compound; space group; case; method; remark; result
amorphous oxide with a metal composition of In:Ga:Zn = 1:3:2; -; "Zn atom (bonded to 4 O; 2.58 Å from the defect) at interstitial H (charge -1; as a hydroxyl; nearest metals Zn at 2.6 Å, Zn at 2.7 Å, Ga at 2.7 Å, In at 2.8 Å and Ga at 2.9 Å)"; HSE06 on r2SCAN geometries; "such values missed their lab check; a learned potential made the glass; metals trap two of the electrons, and in HSE06 such forms are almost never as stable as charge +1"; quadrupole coupling C_Q of ⁶⁷Zn 29.8 MHz
near-interfacial V_O defect with one H atom added, a-Al2O3 on a-SiO2; -; at a depth of 1.7 Å in amorphous SiO2 from interface 1; HSE06; one site in one model; "net spin moment (charge state +1) 0.00 μB; length of the H atom's shortest bond, to Si (charge state +1) 1.453 Å; intrinsic atomic orbital (IAO) charge of the H atom (charge state +1) -0.15 e"
Al–N bond cleavage in Al(OH)2(H2O)-NH2 (a cluster model of AlN) by HCl in aqueous solution; -; route starting with metal binding of the new group, in 1 M pre-associated etchant with 3 extra explicit solvent waters; LC-ωPBE-D3(BJ)/SMD//B3LYP-D4; "this method missed its lab check; includes the metal's uptake of water; the metal may hold too few waters"; "Gibbs energy of the reactant complex relative to the separated reactants (25 °C) -20.4 kJ/mol; Gibbs energy of the first transition state relative to the separated reactants (Al-Cl forms and H transfer, 25 °C) 3.4 kJ/mol; Gibbs energy of the intermediate relative to the separated reactants (with the bond whole and a new group other than water on the metal, 25 °C) -12.9 kJ/mol; Gibbs energy of the second transition state relative to the separated reactants (Al-N breaks, 25 °C) 22.6 kJ/mol; Gibbs energy of the product complex relative to the separated reactants (25 °C) -30.7 kJ/mol"
4H-SiC (P63mc) with Mg on 6.25% of the C sites (3.0×10²¹ cm⁻³); -; periodic array of neutral dopants, site beside 4 Si (quasi-cubic), at the undoped r2SCAN lattice, second-lowest competing form, site symmetry 3m; r2SCAN; not checked against measurements; "energy relative to the preferred form with site symmetry 1 0.86 eV; mean nearest-neighbor distance of Mg 2.342 Å; shortest nearest-neighbor distance of Mg 2.250 Å; longest nearest-neighbor distance of Mg 2.373 Å; displacement of Mg from the lattice site 0.81 Å"
CoCl2(10-14) with an extra CoCl2 formula unit; -; reaction Co(PEt3)2* + 2 Cl* → CoCl2(PEt3)2(g) at the added Co atom (originally bonded to 4 Cl), periodic surface cell, 1.49 nm² in area; HSE06-D3(BJ)//r2SCAN+rVV10; "not checked against measurements; another spin state is close in energy"; desorption energy of the etch product 2.03 eV
rhombohedral Bi2Te3; R-3m; Sn on Bi's site; r2SCAN+rVV10; -; "unpaired electrons (charge 0) 1; unpaired electrons (charge -1) 0.0; local moment on the Sn atom (charge 0, in its PAW sphere) 0.12 μB"
rutile titania; -; Pt-on-Ti substitution (PtTi), spin-polarized, total moment 1 μB at charge state -1 and 0 μB at charge state -2; HSE06; "the spin is unsure; depends on the cell's size; the host also self-traps holes; such energies were too low in their lab check"; vertical emission energy if radiative (hole capture at charge -2) 2.67 eV
GaN(0001) slab with a mixed top termination of 75% Ga–NH2 and 25% Ga–NH3; -; "surface N atom (bonded to 3 H and Ga; donating 2 H bonds to N, donating an H bond to O; 0.1 Å below the adsorbate-free surface's top heavy atom) beside reacted hexafluoroacetylacetone (enol) (split into C5HF6O2 (with no bond to the surface) and H (on N)), surface coverage 0.95 nm⁻²"; PBEsol ΔSCF on r2SCAN+rVV10 geometries; "its lab check passed, but had no case like this; the slab has an unscreened polarization field; the slab's own field lowers the top's lines by roughly 0.2 eV against the substrate's; other products may be lower"; "core-level N 1s binding energy (from the vacuum level of the adsorbate-free surface, calibrated to one measured line) 403.14 eV; core-level N 1s binding-energy shift (relative to the substrate's own line) 1.99 eV"
Na_i in amorphous Ru80P20; -; atom relaxed after insertion at the largest voids, unweighted mean over sites; r2SCAN; "not checked against measurements; a learned potential made the glass; other atoms move most in some hops"; solution energy at the easiest hop's saddle (against bulk Na) 3.92 eV
N2O(ads) → NO(ads) + N(ads) on MeCp-covered Ru(0001) (1.9 MeCp/nm²); -; slab area 1.59 × 10⁻¹⁴ cm² per cell; harmonic transition-state theory on RPBE//rev-vdW-DF2; -; "log10 of the forward rate constant in s⁻¹ (200 °C) 11.8; log10 of the forward rate constant in s⁻¹ (300 °C) 12.0; log10 of the forward rate constant in s⁻¹ (400 °C) 12.1; log10 of the backward rate constant in s⁻¹ (300 °C, per site at unit coverages) -7.4; log10 of the reaction probability per collision from the gas (300 °C, if the layer doesn't block it) -2.6"
SiHCl3* → SiHCl2* + Cl* on the Si-terminated C54 TiSi2(111) surface with 10.3 Cl/nm² preadsorbed; -; slab area 1.36 × 10⁻¹⁴ cm² per cell; optB88-vdW//rev-vdW-DF2; "the same calculation in rev-vdW-DF2 missed its lab check on clean surfaces' barriers; the layer has a lower arrangement that the search missed; the surface itself rearranges; counts from the reactant's rearranged layer; the top may be too high, as its layer is in a higher form than the reactant's; may include a further rebuilding of the surface"; energy of the transition state relative to the gas-phase reactant 1.75 eV
an O vacancy with added 2 H near the interface of amorphous La2O3 on amorphous SiO2; -; 6.0 Å into the amorphous SiO2 from interface 1; HSE06; "one site in one model; the passivant doesn't stay bonded at the defect"; net spin moment (charge state +4) 0.00 μB
Ni_i in amorphous MgSiO3; -; total charge +3, E_F halfway between the band edges, sample mean over cells with the metal at each cell's lowest-energy site; HSE06 on r2SCAN geometries; "not checked against measurements; a learned potential made the glass; charge or spin leaves the guest in some cells; the glass settled further in some cells"; solution energy (against a free Ni atom) 0.35 eV
4H-silicon carbide; -; Sc-on-Si substitution neighboring a vanadium-on-Si substitution, 4H polytype, charge -1, spin 1/2, on the quasi-cubic site of Si and the quasi-cubic site of Si, about C1 symmetry, nucleus: Si with 4 C at 1.86 to 1.89 Å, 3.07 Å from the atom with the most spin, mean of 2 alike; DD-PBE0 on HSE06 geometries; -; net spin on the atom (in its Voronoi cell) 0.008 electrons
loss of one I atom from adsorbed Hf(NH3)I3 to the Hf/N-terminated HfN(100) surface, leaving Hf(NH3)I2* and I*; -; -; harmonic transition-state theory on r2SCAN+rVV10//rev-vdW-DF2; the same calculation in rev-vdW-DF2 missed its lab check on barriers; "log10 of the forward rate constant in s⁻¹ (200 °C) 10.4; log10 of the forward rate constant in s⁻¹ (300 °C) 10.8; log10 of the forward rate constant in s⁻¹ (400 °C) 11.0; log10 of the backward rate constant in s⁻¹ (300 °C, per site at unit coverages) 10.4"
β-Si3N4 (0001) surface holding 6.0 F atoms and 6.0 NH species per nm²; -; "Cl atom (bonded to Al; one of 3 alike) of intact adsorbed AlCl3, surface coverage 0.67 nm⁻²"; r2SCAN ΔSCF on r2SCAN+rVV10 geometries; its lab check passed, but had no case like this; core-level Cl 2p3/2 binding energy (from the vacuum level of the adsorbate-free surface, calibrated to one measured line) 204.62 eV
reaction Ni(tmeda)Cl2* + Al(CH3)3* → Ni(tmeda)Cl* + Al(CH3)3Cl* on Ni(111); -; tmeda: tetramethylethylenediamine; RPBE//rev-vdW-DF2; "the path may rise further; only an estimate, as no saddle converged"; activation barrier from the separately adsorbed reactants 0.06 eV
ligand redistribution RhF6(g) + SiCl4(g) → RhClF5(g) + SiCl3F(g); -; -; r2SCAN-D4//ωB97X-D3(BJ); not checked against measurements; transition-state enthalpy at 298 K (relative to the separated reactants, quartet path, step 2 of 2) 17.8 kJ/mol
one Nb_N substitutional defect at 4.3 Å depth under the TiN(100) surface; -; optimized geometry has Nb off its nominal site; BEEF-vdW on rescaled rev-vdW-DF2 geometries; the same calculation in rev-vdW-DF2 missed its lab check on pure metals; substitution energy (Nb taken from solid Nb, N returned to gaseous NH3 minus 3/2 H2) 10.34 eV
zinc-blende indium(III) phosphide; #216; P-P pair (PIn–PIn), charge +1, spin 1/2, about C1 symmetry, nucleus: In with 4 P at 2.54 to 2.59 Å, 6.42 Å from the atom with the most spin; PBEsol on HSE06 geometries; this charge is never the stable one; net spin on the atom (in its Voronoi cell) 0.025 electrons
rutile germanium oxide; #136; vanadium-on-Ge substitution, charge -1, spin 1, about D2h symmetry, nucleus: O with 3 Ge at 1.87 to 1.92 Å, 3.94 Å from the atom with the most spin, mean of 8 alike; r2SCAN on HSE06 geometries; -; "quadrupole coupling eQVzz/h of ¹⁷O 7.78 MHz; net spin on the atom (in its Voronoi cell) 0.001 electrons"
wurtzite aluminum nitride; -; Be-H pair (Be_Al–H_i), charge state -1, total spin 1/2, point group approx. Cs; r2SCAN on HSE06 geometries; this charge is never the stable one; "net spin on all the Al atoms 0.09 electrons; net spin on all the Be atoms 0.00 electrons; net spin on all the H atoms 0.51 electrons; net spin on all the N atoms 0.40 electrons"
gaseous V(NtBu)F3; -; name: (tert-butylimido)trifluorovanadium; binary-encounter-Bethe (BEB) theory on Hartree-Fock orbitals with an ωB97M-V threshold; "not checked against measurements; its ionization threshold is unsure"; "total electron-impact ionization cross section at 12 eV 0.207 Å²; total electron-impact ionization cross section at 15 eV 0.777 Å²; total electron-impact ionization cross section at 20 eV 3.40 Å²; total electron-impact ionization cross section at 30 eV 8.81 Å²; total electron-impact ionization cross section at 50 eV 14.2 Å²; total electron-impact ionization cross section at 70 eV 16.1 Å²"
bare Si(100), with buckled dimers (p(2×2)); -; band of the symmetric Hf-C stretch of CH bonded to two C and Hf (one mode per cell) at the reacting site after the step HfCp(NMe2)3 → Hf(C5H5)(NMe2)2* + NMe2*, 1.2 nm² cell; r2SCAN+rVV10; the product may have lower forms; "mean length of the stretching bonds 2.454 Å; Cartesian force constant between the bond's two atoms (along the bond) 3.8 eV/Å²; share of the named motion in the band 59 %"
COOH adsorbed on the Mo(110) surface with 2.3 preadsorbed acetylacetonate ligands per nm²; -; 1.75 nm² cell, acac: acetylacetonate; RPBE//rev-vdW-DF2; "the same calculation in rev-vdW-DF2 missed its lab check on clean surfaces; the layer has a lower arrangement that the search missed"; formation energy (against H2O(g), CH4(g) and H2(g)) 2.14 eV
Zn4SeS3; #215; As-on-Zn substitution (AsZn), ordered alloy, under the most favorable growth conditions for the defect, Δμ_As = -0.01 eV and Δμ_Zn = -1.48 eV relative to the elemental phases; r2SCAN with HSE06 band edges; "the defect may not keep this charge in a larger cell; an unsure finite-size correction; not checked against measurements"; formation energy with Fermi level at valence band top (charge +3) 0.25 eV
clean Ag(111); -; ordered monolayer of the phosphonic acid C6H6F9O3P (R-PO(OH)2 → RPO3H* + ½ H2, R = 1H,1H,2H,2H-perfluorohexyl), packing density 2.78 molecules/nm², 1 per supercell; optB88-vdW on rev-vdW-DF2 geometries; not checked against measurements; reaction energy per molecule (from the uncoated surface and the gas, negative if favourable) -1.82 eV
amorphous In-Ga-O with In:Ga = 1:5; -; "O atom (bonded to 3 Ga; to 2 Ga without the defect; 3.50 Å from the defect) at interstitial H (charge +1; as a hydroxyl; nearest metals Ga at 2.3 Å, Ga at 2.5 Å, Ga at 2.6 Å, Ga at 2.7 Å and Ga at 2.9 Å)"; LAK on r2SCAN geometries; "such values missed their lab check; a learned potential made the glass"; quadrupole coupling C_Q of ¹⁷O 5.79 MHz
zinc-blende aluminum arsenide; #216; vanadium-on-Al substitution, spin-polarized, total moment 2 μB at charge state 0 and 3 μB at charge state -1; HSE06; such values missed their lab check; "relaxation energy (charge 0, from the geometry of charge -1) 0.21 eV; Huang Rhys factor (charge 0, from the geometry of charge -1) 12; effective phonon energy (charge 0, along the 0/-1 configuration coordinate) 17 meV; relaxation energy (charge -1, from the geometry of charge 0) 0.20 eV; Huang Rhys factor (charge -1, from the geometry of charge 0) 11; effective phonon energy (charge -1, along the 0/-1 configuration coordinate) 16 meV"
amorphous oxide with a metal composition of In:Ga:Zn = 1:4:1; -; "In atom (with a share of the trapped electrons; neighbours O at 2.03, 2.13 and 2.16 Å; nearest metal Ga at 2.59 Å; 4.21 Å from the defect) at interstitial H (charge -1; as a hydroxyl; nearest metals Ga at 2.5 Å, Zn at 2.5 Å, Ga at 2.5 Å, Ga at 2.5 Å and Ga at 2.7 Å)"; HSE06 ΔSCF on r2SCAN geometries; "not checked against measurements; a learned potential made the glass; metals trap two of the electrons, and in HSE06 such forms are almost never as stable as charge +1; includes a lasting rearrangement of the glass; without the cell's charged background, about 0.2 eV higher per unit of positive charge"; core-level In 3d binding-energy shift (relative to its element's mean in the defect-free film) -0.19 eV
atomically adsorbed iodine on N(CH3)2-covered NbSi2(10-12) (Si-terminated, initial N(CH3)2 coverage 3.9/nm²); -; slab area 1.53 × 10⁻¹⁴ cm² per cell; optB88-vdW//rev-vdW-DF2; the same calculation in rev-vdW-DF2 missed its lab check on clean surfaces; "adsorption energy (negative if bound) -2.48 eV; change in adsorption energy from the clean surface (positive if weaker) 0.29 eV"
an S vacancy with added Cl near the interface of amorphous Al2O3 on monolayer MoS2; -; 1.5 Å into the monolayer MoS2 from interface 1; HISS; "one site in one model; the same calculation in HSE06 missed its lab check"; "transition level above valence band of monolayer MoS2 (+1/0) 1.40 eV; transition level above valence band of monolayer MoS2 (0/-1) 1.92 eV"